Computed values

At the unimolecular rate theory on ωB97M-V//PBE0-D3(BJ) level, gaseous Ru(CH3)Cp(CO)2 (10 Pa mixed with 100 Pa of N2) (remark: this method missed its lab check on main-group rates) shows a log10 of an upper bound on the summed rates of all one-step unimolecular decomposition channels in s⁻¹ at 100 °C of -8.3, a log10 of an upper bound on the summed rates of all one-step unimolecular decomposition channels in s⁻¹ at 200 °C of -2.6, a log10 of an upper bound on the summed rates of all one-step unimolecular decomposition channels in s⁻¹ at 300 °C of 1.1, a log10 of an upper bound on the summed rates of all one-step unimolecular decomposition channels in s⁻¹ at 400 °C of 3.6 and a lower bound on the temperature at which the total one-step unimolecular decomposition rate reaches 0.01 s⁻¹ of 215 °C.

At the unimolecular rate theory on ωB97M(2)//PBE0-D3(BJ) level, gaseous WOF2 (10 Pa mixed with 100 Pa of N2) (remark: the same calculation in ωB97M-V missed its lab check on main-group rates; the fastest channel needs a change of spin, so may be far slower) shows a log10 of an upper bound on the summed rates of all one-step unimolecular decomposition channels in s⁻¹ at 100 °C of -67.6, a log10 of an upper bound on the summed rates of all one-step unimolecular decomposition channels in s⁻¹ at 200 °C of -50.5, a log10 of an upper bound on the summed rates of all one-step unimolecular decomposition channels in s⁻¹ at 300 °C of -39.4 and a log10 of an upper bound on the summed rates of all one-step unimolecular decomposition channels in s⁻¹ at 400 °C of -31.7.

At the unimolecular rate theory on ωB97M-V//PBE0-D3(BJ) level, gaseous CH2ICHO (10 Pa mixed with 100 Pa of N2) (remark: this method missed its lab check on main-group rates; faster routes may be missing) shows a log10 of an upper bound on the summed rates of all one-step unimolecular decomposition channels in s⁻¹ at 100 °C of -11.4, a log10 of an upper bound on the summed rates of all one-step unimolecular decomposition channels in s⁻¹ at 200 °C of -6.2, a log10 of an upper bound on the summed rates of all one-step unimolecular decomposition channels in s⁻¹ at 300 °C of -2.9, a log10 of an upper bound on the summed rates of all one-step unimolecular decomposition channels in s⁻¹ at 400 °C of -0.7 and a lower bound on the temperature at which the total one-step unimolecular decomposition rate reaches 0.01 s⁻¹ of 335 °C.

At the unimolecular rate theory on PBE0-D3(BJ) level, gaseous Mo(PF3)6 (10 Pa mixed with 100 Pa of N2) (remark: the same calculation in ωB97M-V missed its lab check on main-group rates) shows a log10 of an upper bound on the summed rates of all one-step unimolecular decomposition channels in s⁻¹ at 100 °C of -5.6, a log10 of an upper bound on the summed rates of all one-step unimolecular decomposition channels in s⁻¹ at 200 °C of 0.1, a log10 of an upper bound on the summed rates of all one-step unimolecular decomposition channels in s⁻¹ at 300 °C of 3.7, a log10 of an upper bound on the summed rates of all one-step unimolecular decomposition channels in s⁻¹ at 400 °C of 6.2 and a lower bound on the temperature at which the total one-step unimolecular decomposition rate reaches 0.01 s⁻¹ of 160 °C.

According to unimolecular rate theory on PBE0-D3(BJ), gaseous SiI3OCH3 (10 Pa mixed with 100 Pa of N2) (remark: the same calculation in ωB97M-V missed its lab check on main-group rates) has a log10 of an upper bound on the summed rates of all one-step unimolecular decomposition channels in s⁻¹ at 100 °C of -22.6, a log10 of an upper bound on the summed rates of all one-step unimolecular decomposition channels in s⁻¹ at 200 °C of -14.2, a log10 of an upper bound on the summed rates of all one-step unimolecular decomposition channels in s⁻¹ at 300 °C of -8.7, a log10 of an upper bound on the summed rates of all one-step unimolecular decomposition channels in s⁻¹ at 400 °C of -4.9 and a lower bound on the temperature at which the total one-step unimolecular decomposition rate reaches 0.01 s⁻¹ of 500 °C.

At the unimolecular rate theory on CCSD(T)//PBE0-D3(BJ) level, gaseous SiCl3N(CH3)2 (10 Pa mixed with 100 Pa of N2) (remark: the same calculation in ωB97M-V missed its lab check on main-group rates) shows a log10 of an upper bound on the summed rates of all one-step unimolecular decomposition channels in s⁻¹ at 100 °C of -31.5, a log10 of an upper bound on the summed rates of all one-step unimolecular decomposition channels in s⁻¹ at 200 °C of -20.8, a log10 of an upper bound on the summed rates of all one-step unimolecular decomposition channels in s⁻¹ at 300 °C of -13.7, a log10 of an upper bound on the summed rates of all one-step unimolecular decomposition channels in s⁻¹ at 400 °C of -8.8 and a lower bound on the temperature at which the total one-step unimolecular decomposition rate reaches 0.01 s⁻¹ of 610 °C.

At the unimolecular rate theory on ωB97M(2)//PBE0-D3(BJ) level, gaseous BH2N(CH3)2 (10 Pa mixed with 100 Pa of N2) (remark: the same calculation in ωB97M-V missed its lab check on main-group rates; faster routes may be missing) shows a log10 of an upper bound on the summed rates of all one-step unimolecular decomposition channels in s⁻¹ at 100 °C of -33.4, a log10 of an upper bound on the summed rates of all one-step unimolecular decomposition channels in s⁻¹ at 200 °C of -22.1, a log10 of an upper bound on the summed rates of all one-step unimolecular decomposition channels in s⁻¹ at 300 °C of -14.7, a log10 of an upper bound on the summed rates of all one-step unimolecular decomposition channels in s⁻¹ at 400 °C of -9.6 and a lower bound on the temperature at which the total one-step unimolecular decomposition rate reaches 0.01 s⁻¹ of 645 °C.

At the unimolecular rate theory on CCSD(T)//PBE0-D3(BJ) level, gaseous TiI4 (10 Pa mixed with 100 Pa of N2) (remark: the same calculation in ωB97M-V missed its lab check on main-group rates) shows a log10 of an upper bound on the summed rates of all one-step unimolecular decomposition channels in s⁻¹ at 100 °C of -18.2, a log10 of an upper bound on the summed rates of all one-step unimolecular decomposition channels in s⁻¹ at 200 °C of -11.4, a log10 of an upper bound on the summed rates of all one-step unimolecular decomposition channels in s⁻¹ at 300 °C of -7.2, a log10 of an upper bound on the summed rates of all one-step unimolecular decomposition channels in s⁻¹ at 400 °C of -4.3 and a lower bound on the temperature at which the total one-step unimolecular decomposition rate reaches 0.01 s⁻¹ of 515 °C.